pseudobrookite-type Al2TiO5; G0W0 with the Bethe-Salpeter equation (from r2SCAN); G0W0-BSE energy of the first direct exciton 4.71 eV; calculated binding energy of the exciton associated with the optical gap 1.25 eV